WCu5Al4 [#123] by GGA-PBEsol => formation energy from the elements -0.1 eV/atom
Pt3Rh [#221] by r²SCAN => lowest zone-center optical phonon frequency (negative if imaginary) 127.8 1/cm
Li3Nb2BiO9 [P-3m1] by HSE => calculated smallest direct gap 3.616 eV
CsKPdCl4 [#47], +1.5% biaxial strain in the (001) plane by GGA-PBEsol => lowest zone-center optical phonon frequency (negative if imaginary) 56.67 1/cm, orientationally averaged electronic relative permittivity εr,∞ 2.723, zero-frequency electronic refractive index (directional average) 1.650
PtCuSb2 [#164] by GGA-PBEsol => electronic density of states near the Fermi level (within about 0.2 eV) 0.348 states/eV per atom, average vF 7.695 10⁵ m/s, Voigt–Reuss–Hill shear modulus 33.85 GPa, Young's modulus E in the Hill approximation 92.03 GPa, C11 149.1 GPa, C12 98.75 GPa
Ca2AuMg [#123] by GGA-PBEsol (remark: without LO-TO splitting) => maximum zone-center phonon frequency (no LO-TO splitting) 258 1/cm
Au2CuPS4 [#82] by SCAN+rVV10 => cell volume per atom 19 Å3/atom
PdPtAs4 [#14] by GGA-PBEsol => bulk modulus 142 GPa
LaPt5Al2 [#139] by GGA-PBEsol => bulk modulus 176 GPa
CsNaGe2H6 [#6] by SCAN0 => calculated smallest direct gap 3.869 eV
Cu4Sn [#87] by PET-MAD-S 1.6 (machine-learned potential) => cell volume per atom 14 Å3/atom
In3GaAlN5 [#160], -1.5% biaxial strain in the (10-10) plane by PET-OMat-S (machine-learned potential) => lowest zone-center optical phonon frequency (negative if imaginary) 56.85 1/cm
WTi2TaC4 [R3m] by r²SCAN+SOC => electronic density of states near the Fermi level (within about 0.2 eV) 0.323 states/eV per atom
GeBiTe3 [#162] by MACE-MPA-0+D3(BJ) (machine-learned potential) => formation energy from the elements -0.2 eV/atom
Ti2VSi2 [P4/mbm] by r²SCAN => density 4.668 g/cm^3, average nearest-neighbor distance 2.453 Å, lattice parameter a 6.447 Å, unit-cell edge length c 3.472 Å, mean V-site bond distance (CN = 4) 2.531 Å
Zr6ZnAg [#200] by HSE => calculated band gap 0.0 eV